DD-PBE0 on HSE06 geometries gives the nitrogen–nitrogen complex (NO–NO) in hexagonal lanthanum oxide (charge -1, spin 1/2, on the O site with 6 La at a mean 2.73 Å and the O site with 4 La at a mean 2.39 Å, about Cs symmetry, nucleus: La with 6 O at 2.37 to 2.86 Å and 1 N at 2.39 Å, 5.08 Å from the atom with the most spin) (remark: this charge is never the stable one; the isotropic part lacks core polarization) a ¹³⁹La isotropic hyperfine coupling constant of 22.6 MHz and a b(¹³⁹La) (A∥ = a_iso + 2b) of 1.76 MHz.